DFT results

formula	system	theory	remark	result
non-crystalline SiO₂ with 4.1 surface OH groups per square nanometer	tricarbonyl(cycloheptatriene)molybdenum adsorbed on a full inhibitor layer of trimethoxy(propyl)silane (bound by Si(nPr)(OMe)3 + H* → SiC5H13O2* + CH4O; 2.8 per nm²), less one molecule per cell,, 1.45 nm² cell, gas at 10 Pa	transition-state theory on ωB97M-V//r2SCAN+rVV10	not checked against measurements; one patch of a glass that a learned potential made; the slab has a lower form; with estimated vibrations	common logarithm of the fraction of sites occupied by the intact molecule at equilibrium at 250 °C, disregarding reactions -5.0
bare TiN(100)	MoO2Cl2 adsorbed on a full inhibitor layer of butanal (bound by butanal → C4H7O* + ½ H2; 5.6 per nm²), less one molecule per cell,, 1.78 nm² cell, gas at 10 Pa	transition-state theory on optB88-vdW//r2SCAN+rVV10	not checked against measurements; with estimated vibrations	common logarithm of the fraction of sites occupied by the intact molecule at equilibrium at 400 °C, disregarding reactions -1.6
W (110), bare	tricarbonyl(trimethylenemethane)ruthenium adsorbed on a full inhibitor layer of 3-hexyne (bound by hexyne → C6H9* + ½ H2; 3.4 per nm²), 1.48 nm² cell, gas at 10 Pa	transition-state theory on rev-vdW-DF2//r2SCAN+rVV10	not checked against measurements; with estimated vibrations	common logarithm of the fraction of sites occupied by the intact molecule at equilibrium at 250 °C, disregarding reactions -10.5
non-crystalline HfO₂ with 6.7 surface OH groups per square nanometer	H2O adsorbed on a full inhibitor layer of hexanethiol (bound by HexSH + OH* → C6H13S* + H2O; 4.2 per nm²), 1.19 nm² cell, gas at 10 Pa	transition-state theory on optB88-vdW//r2SCAN+rVV10	r2SCAN+rVV10 missed its lab check on layers' densities and losses; one patch of a glass that a learned potential made	common logarithm of the fraction of sites occupied by the intact molecule at equilibrium at 250 °C, disregarding reactions -6.0
non-crystalline Al₂O₃ with 7.2 surface OH groups per square nanometer	isopropoxodimethylaluminium adsorbed on a full inhibitor layer of aniline (bound by aniline + OH* → C6H6N* + H2O; 4.5 per nm²), less one molecule per cell,, 1.11 nm² cell, gas at 10 Pa	transition-state theory on rev-vdW-DF2//r2SCAN+rVV10	not checked against measurements; one patch of a glass that a learned potential made; the slab has a lower form; with estimated vibrations	common logarithm of the fraction of sites occupied by the intact molecule at equilibrium at 250 °C, disregarding reactions -11.5
NH₂/NH-terminated amorphous Si₃N₄ (4.3 NH₂/nm², 4.3 NH/nm²)	MoCl5 adsorbed on a full inhibitor layer of CF3COOH (bound by CF3COOH + NH2* → C2O2F3* + NH3; 3.4 per nm²), less one molecule per cell,, 1.16 nm² cell, gas at 10 Pa	transition-state theory on rev-vdW-DF2//r2SCAN+rVV10	not checked against measurements; one patch of a glass that a learned potential made; the slab has a lower form; with estimated vibrations	common logarithm of the fraction of sites occupied by the intact molecule at equilibrium at 400 °C, disregarding reactions -7.5
OH-covered Cu₂O(100) (5.6 bridging OH per nm²), a model for native Cu oxide	(dimethylamino)trimethylsilane adsorbed, 1.43 nm² cell, gas at 10 Pa	transition-state theory on HSE06-D3(BJ)//r2SCAN+rVV10	not checked against measurements	common logarithm of the fraction of sites occupied by the intact molecule at equilibrium at 250 °C, disregarding reactions -4.1
Mo (110), bare	aniline adsorbed, 1.12 nm² cell, gas at 10 Pa	transition-state theory on optB88-vdW//r2SCAN+rVV10	not checked against measurements	common logarithm of the fraction of sites occupied by the intact molecule at equilibrium at 250 °C, disregarding reactions 0.0
Cu (111), bare	tricarbonyl(2,3-dimethylbutadiene)ruthenium adsorbed on a full inhibitor layer of butanethiol (bound by BuSH → C4H9S* + ½ H2; 6.1 per nm²), 1.48 nm² cell, gas at 10 Pa	transition-state theory on optB88-vdW//r2SCAN+rVV10	not checked against measurements; with estimated vibrations	common logarithm of the fraction of sites occupied by the intact molecule at equilibrium at 250 °C, disregarding reactions -9.8
OH-terminated a-WO₃ (4.1 OH/nm²) as a model for tungsten native oxide	HfI4 adsorbed, 1.46 nm² cell, gas at 10 Pa	transition-state theory on r2SCAN+rVV10	not checked against measurements; one patch of a glass that a learned potential made	common logarithm of the fraction of sites occupied by the intact molecule at equilibrium at 250 °C, disregarding reactions -2.6
H/Si(100)-(2×1) at one H per dimer atom	(2,4-dimethylpentadienyl)(ethylcyclopentadienyl)ruthenium adsorbed, 1.18 nm² cell, gas at 10 Pa	transition-state theory on optB88-vdW//r2SCAN+rVV10	not checked against measurements; crowded by its periodic images	common logarithm of the fraction of sites occupied by the intact molecule at equilibrium at 250 °C, disregarding reactions -6.3
clean C54-TiSi₂(001)	HfCl4 adsorbed on a full inhibitor layer of butanethiol (bound by BuSH → C4H9S* + H*; 5.1 per nm²), less one molecule per cell,, 1.57 nm² cell, gas at 10 Pa	transition-state theory on optB88-vdW//r2SCAN+rVV10	not checked against measurements; it binds more strongly between the inhibitors; rates may be too high at low temperature; the slab has a lower form; with estimated vibrations	common logarithm of the fraction of sites occupied by the intact molecule at equilibrium at 250 °C, disregarding reactions -7.6